Simulation summary

We ran r²SCAN on Ce2ThN3 in P-3m1 and found that its minimum Th–N interatomic distance is 2.53 Å and its minimum Ce–N interatomic distance is 2.55 Å. We ran r²SCAN on Ta6MnRu in I4/mmm and found that its minimum Ta–Mn interatomic distance is 2.72 Å, its minimum Ta–Ru interatomic distance is 2.72 Å and its nearest-neighbour spacing d(Ta–Ta) is 2.83 Å.